First-principles data

tetragonal intermetallic Ti4MoCu3 (P4/mmm), in the Ti4MoRu3 lattice by r²SCAN -> total magnetic moment per atom 0.29 μB per atom
SrCa3S4 (P4/mmm), +1.5% uniaxial strain along [110], other dimensions held by PET-OMat-S (machine-learned potential) -> wavenumber of the lowest-lying optical phonon at the Brillouin zone centre (negative if imaginary) 72.84 cm-1
tetragonal intermetallic Ba2SrIn (P4mm) by vdW-DF3-opt2 -> density of states within about 0.2 eV of the Fermi energy 1.242 states/eV per atom, mean Fermi velocity ⟨v_F⟩ 2.609 10⁵ m/s
rhombohedral potassium trichloride (R-3m) by HSE -> density ρ 1.515 g/cm³, average nearest-neighbor distance 2.501 Å
tetragonal intermetallic MoIr2Cu (I4/mmm) by optB86b-vdW -> density of states within about 0.2 eV of the Fermi energy 0.554 states/eV per atom, mean Fermi velocity ⟨v_F⟩ 5.057 10⁵ m/s
rhombohedral MgPt3O8 (magnesium platinum oxide) (R-3m) by r2SCAN+D3(BJ) -> ΔH_f -0.84 eV/atom
TaB3 (C2/m) by GGA-PBEsol -> ΔH_f -0.45 eV/atom
tetragonal intermetallic RuGa2 (I4/mmm) by PET-OMAD-S (machine-learned potential) -> bulk modulus B_0 167 GPa
cubic intermetallic Li7Zn (Fm-3m) by PET-OMAD-S (machine-learned potential) -> bulk modulus B_0 20 GPa
triclinic intermetallic Mn8FeCoGa2 (P-1) by PBEsol+DMFT -> highest long-lived on-site d-electron moment in the paramagnetic (PM) phase 1.588 μB, highest instantaneous on-site magnetic moment of the d electrons 2.494 μB, quasi-particle mass in units of the bare band mass 2.796
tetragonal Pd5ZnAs (palladium zinc arsenide) (P4/mmm), in the Pd5ZnP lattice by AM05 -> density of states within about 0.2 eV of the Fermi energy 0.402 states/eV per atom
rhombohedral Sn7Si (tin silicide) (R3m) by GGA-PBEsol -> ΔH_f 0.06 eV/atom
trigonal magnesium germanium nitride (P3m1) by LDA (remark: without LO-TO splitting) -> highest-frequency Γ mode without LO–TO splitting 835 cm-1
cubic intermetallic Mg3Er (Fm-3m) by HSE -> density of states within about 0.2 eV of the Fermi energy 0.414 states/eV per atom, spin polarization near the Fermi level 10.00 %, largest local spin magnetic moment μ_spin 3.063 μB
Sn5GeSi3C (Cm), at 1.5 GPa by SG4 -> cell volume per atom 23.9 A^3/atom
cubic IrPTe (P2_13) by HSE -> cell volume per atom 18.2 A^3/atom
LuZr4 (I4/m), on the lattice of ScZr4 by r2SCAN+SOC -> density of states within about 0.2 eV of the Fermi energy 1.406 states/eV per atom
tetragonal CsZn4BiAs2 (cesium zinc bismuth arsenide) (P4/mmm), uniaxial [001] strain of -1% by PET-OMat-S (machine-learned potential) (remark: without LO-TO splitting) -> highest-frequency Γ mode without LO–TO splitting 203 cm-1
cubic intermetallic PtCu2 (Fm-3m), in the PtAl2 lattice by GGA-PBEsol (remark: without LO-TO splitting) -> highest-frequency Γ mode without LO–TO splitting 162 cm-1
monoclinic Cd2SSeTe2Zn2 (Pm) by LDA (remark: doubtful: it includes the strain energy of another functional's geometry) -> alloy formation enthalpy from the Amm2 parent compounds Cd2Zn2STe3 and Cd2Zn2SSe3 14.34 meV atom⁻¹
trigonal KRhS2 (potassium rhodium sulfide) (P-3m1) by PET-MAD-S 1.6 (machine-learned potential) -> wavenumber of the lowest-lying optical phonon at the Brillouin zone centre (negative if imaginary) 103.8 cm-1
hexagonal Hf2ZrRuN4 (hafnium zirconium ruthenium nitride) (P-6m2) by r2SCAN+D3(BJ)-ATM+SOC -> cell volume per atom 11.3 A^3/atom
monoclinic Al4Co4GeSi (C2/m) by GGA-PBEsol -> ΔH_f -0.52 eV/atom
monoclinic Au2HgS3SnTe (Cm) by PET-MAD-S 1.6 (machine-learned potential) (remark: without LO-TO splitting) -> highest-frequency Γ mode without LO–TO splitting 335 cm-1
TiPt3In2 (P4/mmm) by GGA-PBEsol -> ΔH_f -0.60 eV/atom
monoclinic Cs2MoO2S2 (C2/c), under biaxial strain of -3.6% in the (001) plane by vdW-DF -> ΔE vs. the undeformed cell 10.51 meV atom⁻¹, mean in-plane stress (negative in compression) -1.614 GPa
orthorhombic intermetallic NbWMo4 (Cmmm) by PBEsol+DMFT -> highest long-lived on-site d-electron moment in the paramagnetic (PM) phase 0.062 μB, highest instantaneous on-site magnetic moment of the d electrons 1.742 μB, quasi-particle mass in units of the bare band mass 1.075
orthorhombic BaMgLa2O5 (barium magnesium lanthanum oxide) (Immm) by r2SCAN+D3(BJ)-ATM -> calculated E_gap 3.02 eV
trigonal BeMg3SeTe3 (P3m1) by DSH -> calculated E_gap 3.27 eV
tetragonal MgTlP (magnesium thallium phosphide) (P4/nmm) by PET-OMAD-S (machine-learned potential) -> wavenumber of the lowest-lying optical phonon at the Brillouin zone centre (negative if imaginary) 46.64 cm-1
rhombohedral Ba3GeOS4 (R3m) by r2SCAN+D3(BJ) (remark: doubtful) -> directional harmonic mean hole mass ⟨1/m_h*⟩⁻¹ 1.584 m_0
monoclinic CaO8P2Zr (C2/m), in the SrZrP2O8 lattice by GGA-PBEsol -> ε_s 17.6